Task: estimate the r2SCAN+rVV10 result for Al-doped monoclinic Hf0.75Zr0.25O2 (P21/c) with Al on 12.5% of cation sites and charge-compensating vacancies on 3.12% of O sites (zero stress, one Hf21Zr7Al4O62 special quasirandom structure (SQS)).
Answer: mean atomic charge of Al from Bader analysis 2.59 e, mean atomic charge of Hf from Bader analysis 2.72 e, mean atomic charge of Zr from Bader analysis 2.68 e and mean atomic charge of O from Bader analysis -1.39 e

Q: What does r2SCAN give for an O atom (bonded to 1 Ga and 2 Zn; 3.03 Å from the defect) at an O vacancy (charge 0; the missing O was bonded to 4 Zn; nearest metals Zn at 1.6 Å, Zn at 1.7 Å, Zn at 1.7 Å, Zn at 1.9 Å and Zn at 3.7 Å) in a-GaZnO (Ga:Zn = 1:5) (remark: such values missed their lab check; a learned potential made the glass)?
A: The ¹⁷O quadrupolar coupling constant C_Q is 3.44 MHz and the EFG asymmetry parameter η is 0.88.

Q: What does PBEsol give for the [1-10] step on the (110) surface of tungsten silicide (C11b structure, unreconstructed, one layer high, from the vicinal (2 2 -1) surface with terraces 15.6 Å wide, third lowest-energy edge termination in PBEsol at midway chemical potentials, whose least coordinated atom is W with 5 neighbours, with 1 fewer Si atom per period than the crystal and its terraces would have) (remark: such dipoles came out smaller than the few measured ones)?
A: The step dipole moment per repeat unit (positive when it reduces the work function) is 0.404 D.

Q: What does r2SCAN-D4//PBE0-D3(BJ) give for the gas-phase reaction Sr(NMe2)2 → Sr(NMe2) + NMe2 (remark: not checked against measurements)?
A: The bond dissociation enthalpy at 298 K is 228.9 kJ mol⁻¹.

Q: What does r2SCAN + T-matrix and Boltzmann transport give for hafnium incorporated on the germanium sublattice (Hf(Ge)) in zinc-blende GeSi (ordered structure, neutral charge state, off-center Hf, defect concentration 1×10²⁰ cm⁻³) (remark: this method missed its lab check; the real, disordered material conducts heat much less well)?
A: The κ_ph at T = 200 K is 37.5 W m⁻¹ K⁻¹, the κ_ph at T = 400 K is 23.8 W m⁻¹ K⁻¹ and the κ_ph at T = 600 K is 18.8 W m⁻¹ K⁻¹.

Task: estimate the harmonic transition-state theory on optB88-vdW//rev-vdW-DF2 result for O2(ads) → 2 O(ads) on Rh(111) with 6.0 preadsorbed O atoms per nm² (periodic surface cell of 1.01 square nanometres) (remark: the same calculation in rev-vdW-DF2 missed its lab check on clean surfaces' barriers; any barrier to entering the layer is left out).
Answer: log10 of the unblocked reaction probability per gas-surface encounter at 300 °C (no blocking by the layer) 0.0

Q: What does HSE06 on r2SCAN geometries give for an O atom (neighbours Ga at 1.87 Å (which has 4 O), Zn at 2.00 Å (4 O), Ga at 2.03 Å (5 O), Zn at 2.04 Å (6 O); 2.36 Å from the defect) at interstitial H (charge 0; as H on metal; nearest metals Zn at 1.7 Å, Ga at 1.9 Å, Ga at 2.6 Å, Zn at 2.8 Å and Ga at 3.4 Å) in amorphous Ga-Zn oxide (Ga:Zn = 2:1) (remark: a learned potential made the glass; the structure isn't a minimum in HSE06; this form is never the stable one in HSE06)?
A: The local s spin magnetization inside the PAW sphere is 0.005 electrons and the l = 1 projected spin population in the atom's PAW augmentation sphere is 0.094 electrons.

Q: What does PBEsol give for rutile TiO2 with 2 Ti replaced by Ga and 1 oxygen vacancy in a supercell of 8 formula units (single-domain (110) film at 0 K, biaxial strain of +2%, lowest-energy atomic arrangement found, space group P1, ideal rutile basis with a ≤ b, constant-strain values) (remark: the same calculation in r2SCAN+rVV10 missed its lab check; for one orientation of the dopants; the cell is polar, so this may be a frozen ferroelectric's response; undoped rutile TiO2 comes out much too soft)?
A: The through-thickness large-signal dielectric constant κ for a ±1 MV/cm field swing is 57.9, the induced out-of-plane polarisation at a field of 1 MV/cm, in the stiffer sense is 4.94 μC/cm2 and the energy stored per unit volume at a through-thickness field of 1 MV/cm of the stiffer polarity is 2.42 J/cm³.

Q: What does HSE06 on r2SCAN+rVV10 geometries give for zb-GaN:Sc with Sc on 41.7% of cation sites (zero stress, one Ga28Sc20N48 special quasirandom structure (SQS)) (remark: not checked against measurements)?
A: The energy relative to the wurtzite-type (B4) structure is 50.9 meV per formula unit.

Q: What does ωB97X-D3(BJ) give for the activated complex in the gas-phase protolytic reaction between Ga(CH3)3 and HCOOH that yields Ga(HCOO)(CH3)2 and CH4 (on the singlet surface)?
A: The absolute frequency of the imaginary mode is 1158 cm⁻¹ and the net charge of the first reactant fragment from Hirshfeld population analysis is 0.03 e.

Q: What does rev-vdW-DF2 give for the surface step CH3OH* + F* → CH3O* + HF* on the (111) face of molybdenum (remark: not checked against measurements)?
A: The energy of reaction with all species adsorbed separately is 0.40 eV.

Q: What does ωB97X-D3(BJ) give for gaseous MoCl5(AsH3)⁻ (triplet, anion of: (arsine)pentachloromolybdenum)?
A: The largest angle subtended at Mo by two Cl atoms is 171 °.

Q: What does RPBE ΔSCF on r2SCAN+rVV10 geometries give for a surface Ru atom (bonded to H, 6 Al and 4 Ru; level with the adsorbate-free surface's top heavy atom; one of 2 alike) beside reacted HI (split into I (on Ru) and H (on Ru)) on pristine RuAl(110) (adsorption density 1.00 nm⁻²) (remark: its lab check passed, but had no case like this; other products may be lower)?
A: The ruthenium 3d5/2 core-electron binding energy shift (ΔCEBE) from the same level in the substrate is -0.06 eV.

Q: What does transition-state theory on ωB97M-V//r2SCAN+rVV10 give for the reaction O-H* + Mo(NtBu)2(NMe2)2 → O-Mo(NtBu)2(NMe2)* + HNMe2 (Mo(NtBu)2(NMe2)2 = bis(tert-butylimido)bis(dimethylamido)molybdenum) at a full inhibitor layer of butylphosphonic acid (bound by BuPO3H2 + OH* → PC4H10O3* + H2O; 3.4 per nm²) on amorphous SiO2 surface with an OH density of 4.1 nm⁻² (10 Pa gas pressure, 1.45 nm² cell) (remark: not checked against measurements; from a constrained structure, not a true saddle; one patch of a glass that a learned potential made; the slab has a lower form; with estimated vibrations)?
A: The lg(k/s⁻¹) for the reaction starting from the adsorbed state, 250 °C is -35.4.

Task: estimate the rev-vdW-DF2 result for SiHF3 adsorbed on Si-terminated CoSi2(111).
Answer: r_max(F–Si), adsorbate-internal bonds 1.59 Å and adsorbate Si–H bond length 1.47 Å

Q: What does LAK on r2SCAN geometries give for an O atom (bonded to 2 Ga and 2 Zn; 2.79 Å from the defect) at interstitial H (charge +1; as a hydroxyl; nearest metals Ga at 2.3 Å, Zn at 2.5 Å, In at 2.6 Å, In at 2.9 Å and Ga at 2.9 Å) in amorphous indium gallium zinc oxide with an atomic ratio of In:Ga:Zn = 1:3:6 (remark: such values missed their lab check; a learned potential made the glass)?
A: The ¹⁷O quadrupolar coupling constant C_Q is 2.78 MHz.